DFT results

* Ca2ScRh4As3 (P-4m2): r²SCAN product of resistivity and electron mean free path along the least favourable axis 25.8 ×10⁻¹⁶ Ω m²
* Ga3PSe3 (Pmn2_1, No. 31): r²SCAN band gap pressure coefficient 57.7 meV/GPa, calculated band-gap deformation potential dE_g/d ln V -2.60 eV, calculated a_V (lowest direct gap) -2.60 eV, bulk modulus (K) 45.0 GPa
* K3PaTa2O9 (P-3m1, No. 164): r²SCAN electron effective mass m* 1.80 m0
* Ba2Ca2P2S (I4/mmm, No. 139): r2SCAN+rVV10 ab-plane hole mass 1.7 m0, effective mass of holes in the c direction 0.38 m0
* double perovskite La2MgSnO6: r²SCAN n(La 5d) per atom summed over filled states 1.2, mean energy of the filled lanthanum 5d states measured from the valence band edge -2.13 eV, n(La 4f) per atom summed over filled states 0.2, mean energy of the filled lanthanum 4f states measured from the valence band edge -1.31 eV, n(Sn 5s) per atom summed over filled states 0.6, mean energy of the filled tin 5s states measured from the valence band edge -5.98 eV
* Zr2OsPdSb2 (I-42d, No. 122): r²SCAN E_form -0.82 eV per atom
* Li2ZnGeS4 (Pna2_1, No. 33): HSE06 calculated band gap E_g 3.90 eV [experiment: Li2ZnGeS4 (β, monoclinic, Pc): band gap = 3.49 eV]
* CsBaNp2O7 (P4/mmm, No. 123): HSE06 calculated minimum vertical gap between the valence and conduction bands 2.34 eV
* Y2CoRuAl (Imm2): r²SCAN nearest-neighbour Co–Ru distance 2.41 angstrom, nearest-neighbour Co–Al distance 2.54 angstrom, nearest-neighbour Y–Co distance 2.93 angstrom
* C10H9Cl2NO3 (P-1, No. 2): r2SCAN+rVV10 E_form -0.35 eV per atom
* C18H12CuKN2O2 (P-1): r2SCAN+rVV10 average K Bader charge 0.87 e, average Cu Bader charge 0.76 e, average C Bader charge 0.17 e, average O Bader charge -1.28 e, average N Bader charge -1.32 e, average H Bader charge 0.05 e
* Na2AgMgBr5 (Cmc21): r2SCAN+rVV10 shifted to the HSE06 gap lowest photon energy with direct absorption coefficient α_dir ≥ 1 μm⁻¹ 4.14 eV, calculated absorption threshold measured from the band-gap energy 0.25 eV, lowest photon energy with direct absorption coefficient α_dir ≥ 10 μm⁻¹ 5.40 eV, absorption coefficient at 589 nm from direct transitions 0.00 per μm, ideal PCE at 0.5 μm absorber thickness (direct transitions only) 0.0 %